crystal	symmetry	system	functional	remark	E$_f$ [eV per atom]
RbMgAgTe2	Cmme	-	DFT-r2SCAN	-	-0.88
Al$_3$In$_4$As$_4$P$_3$	R3m	-	DFT-PBEsol	-	-0.29
Sc-Zn-Al compound Sc$_5$Zn$_4$Al	P4/mmm	-	PET-MAD-S 1.6 (machine-learned potential)	-	-0.45
Ti6Bi2P	P-62m	-	DFT (LDA)	doubtful: it includes the strain energy of another functional's geometry	-0.58
VIn3O6	R3	spins ferromagnetic	DFT (LDA)	doubtful: it includes the strain energy of another functional's geometry	-1.98
LiCuSe (lithium copper selenide)	P6$_3$/mmc	-	vdW-DF3-opt2	-	-0.61
ordered Hf$_{0.5}$Ti$_{1.5}$N	Imma	-	DFT-PBEsol	-	-1.44
AuLa$_2$LiO$_2$S$_2$	P$\bar{4}$m2	-	DFT-HSE06	-	-2.35
Zr-Fe-Pt compound Zr$_8$Fe$_3$Pt	C222	-	MACE-MPA-0 (machine-learned potential)	-	-0.28
Pd$_8$HgGe$_2$ (palladium mercury germanide)	C2/m	-	DFT-r2SCAN	-	-0.35
Ni-Ag compound Ni$_3$Ag	Pmm2	-	SevenNet-l3i5 (machine-learned potential)	-	0.24
CdLi$_2$SiSe$_4$	I$\bar{4}$2m	-	DFT-r2SCAN	-	-0.97
Li-Pt-In compound Li$_2$PtIn	F$\bar{4}$3m	-	DFT-PBEsol	-	-0.56
ZrNbGaC (zirconium niobium gallium carbide)	P3m1	P3m1 order with 33% unlike pairs	r²SCAN+rVV10	-	-0.76
LuZrFeGe$_2$ (lutetium zirconium iron germanide)	C2/m	-	MACE-MPA-0 (machine-learned potential)	-	-0.66
In$_2$B$_4$AsPSb$_4$	Cm	-	DFT-PBEsol	-	0.25
Al$_2$In$_3$N$_2$As$_3$	R3m	-	MACE-MPA-0 (machine-learned potential)	-	-0.16
Ag$_2$CuInS$_4$ (silver copper indium sulfide)	I$\bar{4}$2m	-	DFT-HSE06	doubtful: it includes the strain energy of another functional's geometry	-0.19
Nb3Mo2CrC2N4	Cm	-	DFT-HSE06	-	-0.42
Sn$_3$ZrS$_7$Te	P3m1	-	rev-vdW-DF2	-	-0.73
TaTl$_2$SBr$_5$	I4mm	-	DFT (LDA)	doubtful: it includes the strain energy of another functional's geometry	-1.03
ordered As$_2$S$_{0.5}$Se$_{2.5}$	C2/m	-	DFT-r2SCAN	-	-0.04
Na3ReH6	Fm-3m	-	SCAN+rVV10	-	-0.07
Mg$_2$ZnHg$_4$Te$_7$ (magnesium zinc mercury telluride)	R3m	-	DFT-HSE06	-	-0.53
Pd-Au-Al compound PdAuAl$_2$	P4/mmm	-	DFT-PBEsol	-	-0.61
KSnBi	P63mc	-	DFT (LDA)	-	-0.29
Zr-Ta-Fe-Co compound ZrTaFe$_3$Co	R3m	-	DFT-r2SCAN	doubtful: it includes the strain energy of another functional's geometry	-0.06
K2NaUF6	Fm-3m	-	DFT-HSE06	doubtful: it includes the strain energy of another functional's geometry	-3.09
Pt-Ag compound Pt$_5$Ag	Cmmm	-	DFT-r2SCAN	-	0.01
AlCaNO	Pca2$_1$	-	DFT-r2SCAN	-	-2.34
ordered KTa$_{0.25}$Nb$_{0.75}$N$_2$	P$\bar{4}$	-	SevenNet-l3i5 (machine-learned potential)	-	-0.85
Y$_3$Ga$_2$PbGe (yttrium gallium lead germanide)	Cm	-	r²SCAN+SOC	-	-0.77